Calculations on the point defect Cr_Ge in Y₅Ge₃ (P6₃/mcm, hexagonal) (1 out of 12) with r2SCAN meta-GGA (remark: doubtful) yield a net magnetic moment of the simulation cell (spin only) of 3.708 μB.
Calculations on the (11-20) facet of SrCuAs (P-6m2, hexagonal) (thickness t = 6.2 Å) with DFT-LDA yield a work function of 3.7 eV.
Calculations on InAl₄P₂As₃ (Cm, monoclinic) with r2SCAN+D3(BJ) (remark: doubtful: it includes the strain energy of another functional's geometry) yield an E_form of -0.6 eV atom⁻¹.
Calculations on Mg₄Cd₄Zn₈AsTe₁₅ (Cm, monoclinic) with r2SCAN meta-GGA yield a unit-cell parameter a of 27.06 Å, a unit-cell edge length b of 8.819 Å and a lattice parameter c of 8.776 Å.
Calculations on the (001) surface of SiN2 (Pa-3) (8.9 Å film) with r2SCAN meta-GGA yield an E_vac − E_VBM of 6.1 eV.
Calculations on the (100) facet of Ca₃Ag₂F₈ (P2/m, monoclinic) (thickness t = 13.3 Å) with HSE06 hybrid DFT yield a calculated minimum direct band gap of 3.902 eV.
Calculations on MgTe (P4₂/mnm, tetragonal) with HSE06 hybrid DFT yield a unit-cell parameter a of 7.806 Å, a lattice parameter c of 4.629 Å, a volumetric mass density of 3.577 g/cm3, a mean nearest-neighbour distance of 2.782 Å and a shortest interatomic distance of 2.782 Å. In experiments on MgTe (β, wurtzite, P63mc), the density is 3.81 g/cm³.
Calculations on Nb₃CrC₄ (Pm-3m, cubic) with PBEsol+DMFT yield a largest long-lived d-shell local moment in the paramagnetic state of 1.545 μB, a highest instantaneous on-site magnetic moment of the d electrons of 2.382 μB and a mass enhancement m*/m of 2.539.
Calculations on a thin film exposing the (10-10) face of Ti₃Ni₃GeSi₂ (around 10 Å in thickness, indices relative to the ordered structure's axes) with optB88-vdW yield a work function of 3.5 eV.
Calculations on the point defect Vac_Cu⁰ (site 2 of 3) in Ca₂Cu₄ZnGe₃ (P-4m2, tetragonal) (30-atom supercell, referenced to the pure elements) with MACE-MPA-0 (machine-learned potential) yield a formation energy of 1.0 eV.
Calculations on the point defect Hᵢ⁰ in BaZnIn₆ (P4/mmm, tetragonal) (32-atom supercell, referenced to the pure elements) with SevenNet-0 (machine-learned potential) yield a formation energy of 0.5 eV.
Calculations on MgPd₁₄In (P4/mmm, tetragonal) with r2SCAN meta-GGA yield a unit-cell parameter a of 5.546 Å and a lattice parameter c of 7.927 Å.
Calculations on MnAg₃Se₄ (I-42m, tetragonal) with GGA-PBEsol yield a mean atomic volume of 24 A^3/atom.
Calculations on the (101) surface of Hf5RhSb2 (I4/mcm) (4.9 Å film) with r2SCAN meta-GGA yield a work function of 4.1 eV.
With PBEsol+DMFT, we obtain for Sc2Rh4ZnAgB (I4mm) a largest long-lived d-shell local moment in the paramagnetic state of 0.027 μB, a highest instantaneous on-site magnetic moment of the d electrons of 1.162 μB and a mass enhancement m*/m of 1.051.
With SevenNet-l3i5 (machine-learned potential), we obtain for the (10-10) facet of MgLaPd₂Ge₂ (P-3m1, trigonal) (thickness t = 3.7 Å) a surface energy γ of 1.1 J m⁻².
Calculations on Pd6Au4MgAl (Amm2) with GGA-PBEsol yield a mean atomic volume of 15 A^3/atom.
With HSE06 hybrid DFT, we obtain for the point defect Hf_Mn in hexagonal Mn₃Ga (1 out of 18) (remark: not the ground state) a density of states within about 0.4 eV of the Fermi energy of 0.397 states/eV per atom, an electron spin polarization in an energy window around E_F of -38.65 %, a net magnetic moment of the simulation cell (spin only) of 71.11 μB and a maximum spin magnetic moment on a single atom of 4.397 μB.
Calculations on La5Pd2Al (Fmmm) with GGA-PBEsol yield a density of states within about 0.4 eV of the Fermi energy of 1.180 states/eV per atom.
With r2SCAN meta-GGA, we obtain for LiLaAu₂Zn₂ (C2/m, monoclinic) a Debye temperature derived from elastic moduli of 183.4 K.
Calculations on cubic perovskite SrTiO₃ with GGA-PBEsol yield a calculated E_gap of 1.8 eV. When it is measured, the band gap is 3.2 eV (bulk).
With r2SCAN+SOC, we obtain for the (010) facet of Ti₂W (P2₁/m, monoclinic) (thickness t = 4.5 Å) a density of states within about 0.2 eV of the Fermi energy of 1.456 states/eV per atom.
Calculations on a neutral In vacancy (site 4 of 6) in In6GaAlN8 (Cm) (32-atom cell, from the pure elements) with vdW-DF2 (remark: doubtful: it includes the strain energy of another functional's geometry) yield a formation energy of 5.1 eV.
With WC, we obtain for MnFe₂Co₄Pd₂ (P3m1, trigonal) a density of states within about 0.4 eV of the Fermi energy of 1.087 states/eV per atom, an electron spin polarization in an energy window around E_F of -50.76 % and a maximum spin magnetic moment on a single atom of 2.953 μB.
Calculations on the (10-10) facet of Zn₂Al₃ (P-3m1, trigonal) (thickness t = 9.7 Å) with r2SCAN meta-GGA yield a surface energy γ of 1.0 J m⁻².
Calculations on the (010) facet of In₂O₃ (Pbcn, orthorhombic) (thickness t = 5.5 Å) with r2SCAN meta-GGA yield a mean nearest-neighbour distance of 2.084 Å, a film thickness t from the outermost nuclear positions of 4.777 Å and a shortest interatomic distance of 2.006 Å.
Calculations on LiUFe₄P₄ (Cmmm, orthorhombic) with GGA-PBEsol yield a bulk modulus B_0 of 189 GPa.
With HSE06 hybrid DFT, we obtain for the point defect Vac_Al⁰ in Ag₆InAl (P4/mmm, tetragonal) (simulation box of 32 atoms) a density of states within about 0.4 eV of the Fermi energy of 0.271 states/eV per atom.
With GGA-PBEsol, we obtain for Cu substituting for Ag (next to 8 Ag and 4 Zn) in Ag4Zn (C2/m) (1 in 28) an energy of substitution of 0.2 eV.
With DFT-LDA, we obtain for Ti2Ni3Si4 (P21/c) a density of states within about 0.4 eV of the Fermi energy of 0.475 states/eV per atom.
With SG4, we obtain for the point defect S_O (next to 4 Al) in calcium titanate-type MgAl₂O₄ (dopant: S, 2.5%) a calculated max. energy gap near E_F of 4.412 eV and a calculated E_gap (HOMO-LUMO) of 4.412 eV.
Calculations on Rb2LiFeF6 (Fm-3m) with DD-PBE0 yield a calculated max. energy gap near E_F of 8.166 eV, a calculated E_gap (HOMO-LUMO) of 8.166 eV and a maximum spin magnetic moment on a single atom of 4.424 μB.